Bi<sub>3</sub>SbS<sub>6</sub> in Cm, no. 8 by r²SCAN+D3(BJ) -> average distance from Sb to its 3 nearest neighbors 2.590 Å, average distance from Bi to its 3 nearest neighbors 2.636 Å
rhombohedral CsGeBr<sub>3</sub> (11-20) surface, film 16.0 angstroms in thickness by DFT-PBE -> surface energy 0.0 J/m²
SnSi2Ge3 in P3m1, (11-20) surface, 6.2 Å film, hydrogen-capped by DFT-PBE -> ionisation energy 4.7 eV
stishovite (SiO<sub>2</sub>) by DFT (LDA) (remark: doubtful: it includes the strain energy of another functional's geometry) -> ΔH<sub>f</sub> -3.1 eV per atom; vs experimental value: formation enthalpy -874.4 kJ/mol (stishovite, 298 K)
Nb<sub>2</sub>CN (010) surface in Pmmn, no. 59, film 6.6 angstroms in thickness by r²SCAN+rVV10 -> work function Φ 3.3 eV
MgSiN<sub>2</sub> (11-20) surface in R-3m, no. 166, film 4.2 angstroms in thickness by DFT-r2SCAN -> ionisation energy 4.1 eV
Rb<sub>4</sub>MoS<sub>4</sub> in P-43m, no. 215 by HSE06@PBE (remark: doubtful: the k-points may have missed a band edge, or a crossing of bands) -> theoretical VBM–CBM gap 1.4 eV
La<sub>4</sub>CrWO<sub>12</sub> in Amm2, no. 38 by DFT-PBEsol (remark: doubtful) -> CBM effective mass 2.41 m_0
L10 NiCu (101) surface, film 8.0 angstroms in thickness by DFT (LDA) -> work function Φ 5.4 eV
InGa2N3 in P3m1 by MS2 -> theoretical largest energy gap near the Fermi level 0.510 eV, theoretical ε(lowest unoccupied) − ε(highest occupied) 0.510 eV
W<sub>3</sub>MoTe<sub>3</sub>Se<sub>5</sub> in Pm, no. 6 by PBE+D3(BJ) -> calculated density 8.967 g cm⁻³, mean nearest-neighbour distance 2.598 Å, length of lattice vector a 6.084 Å, unit-cell edge length b 3.340 Å, cell length c 13.01 Å, average distance from Te to its 3 nearest neighbors 2.779 Å
PbSn3O4 in P4mm, sheet, 3 layers by PBE+D3(BJ) (remark: doubtful) -> ionisation energy 3.2 eV